DFT results

GW (G₀W₀@r²SCAN) run on Ge₃Si (P2₁/m, No. 11) finished: calculated minimum direct band gap = 0.889 eV
r2SCAN run on Mg₃CdZn₂Te₆ (P1, No. 1), sulfur dopant on a tellurium site (S_Te) (site 5 of 6), 1/24 substitution finished: calculated maximum bandgap in the neighbourhood of the Fermi energy = 2.057 eV, calculated E_LUMO − E_HOMO = 2.057 eV
HSE06 run on V2MnPd8 (C2/m), (100) surface, 13.2 Å film (remark: doubtful: the cells may be in different spin or electronic states, so their differences needn't come from the stated change) finished: near-Fermi-level density of states (DOS, window half-width ≈ 0.2 eV) = 0.268 states/eV per atom, spin polarisation of the electronic states near the Fermi level = 8.87 %
HSE03 run on Cd2ZnSeTe2 (Cm), (010) surface, 4.4 Å film finished: calculated energy gap = 2.71 eV